We ran r2SCAN+SOC on HfZr2Cu (P4/mmm) (+1.6% biaxial strain in the (001) plane) and found that its density of states N(E) averaged over approximately E_F ± 0.2 eV is 0.859 states/eV per atom, its ⟨v_F⟩ is 2.747 10⁵ m/s, its E(ε) − E(0) is 4.621 meV per atom and its mean in-plane stress σ_∥ (positive = tensile) is 2.000 GPa. When Sc₄Ga₃N₇ (No. 166) is calculated with HSE06, the calculated electronic band gap is 1.40 eV. When RhCu₅ (No. 65) (shear strain of +1.8% between the [100] and [001] directions) is calculated with r2SCAN+SOC, the calculated electronic band gap is 0.00 eV. We ran WC on ordered GaAs₀.₄Sb₀.₆ (No. 160) and found that its V/N is 26.7 Å3/atom. We ran HSE06 on BaPdSnSi₂ (No. 107) and found that its density of states N(E) averaged over approximately E_F ± 0.2 eV is 0.309 states/eV per atom, its arithmetic mean of the Voigt and Reuss shear moduli is 40.84 GPa, its Young's modulus (Voigt–Reuss–Hill average) is 103.7 GPa, its elastic stiffness constant C11 is 126.6 GPa, its elastic stiffness constant C12 is 51.33 GPa and its elastic stiffness constant C13 is 50.46 GPa. When TiRuNiAl (P4mm) is calculated with PBEsol, the ΔE_f is -0.67 eV/atom. We ran r2SCAN on YPtP (No. 187) and found that its (ρλ)_ab is 18.92 10⁻¹⁶ Ω m² and its (ρλ)_c is 16.25 10⁻¹⁶ Ω m². We ran LDA on Rb₂TeS₂ (No. 36) and found that its V/N is 29.2 Å3/atom. We ran PET-OMat-S (machine-learned potential) on Y₂Cu₂Te (No. 187) and found that its lowest zone-centre optic mode frequency (negative when imaginary) is 83.20 cm^-1. We ran HSE06 on CaAu₂SiSTe₃ (No. 8) and found that its ΔE_f is -0.54 eV/atom. When Ti₃Os (No. 71) is calculated with HSE06 (remark: without LO-TO splitting), the highest phonon wavenumber at q = 0 (without LO–TO splitting) is 291 cm^-1. When HfTiSe4 (Pmn21) is calculated with PBEsol, the arithmetic mean of the Voigt and Reuss shear moduli is 29.94 GPa, the Young's modulus (Voigt–Reuss–Hill average) is 71.13 GPa, the highest zone-center phonon frequency of the computed cell is 259.3 cm^-1, the Voigt-Reuss-Hill Poisson ratio ν_VRH is 0.188, the polycrystalline longitudinal elastic wave velocity v_l is 3.507 km s⁻¹ and the polycrystalline transverse sound velocity is 2.175 km s⁻¹. We ran rSCAN on Ti₂RuAl₃ (No. 156) and found that its ΔE_f is -0.21 eV/atom. When Pt₃Pd₅ (No. 166) is calculated with r2SCAN, the V/N is 15.0 Å3/atom. When V3Li (Cmmm) is calculated with PBEsol, the ΔE_f is 0.18 eV/atom. When magnesium orthosilicate (No. 36) is calculated with HSE12, the calculated lowest direct bandgap is 7.321 eV. In experiments on Mg2SiO4 (forsterite, Pnma), the band gap is 8.7 eV (300 K, normal-incidence specular reflectance).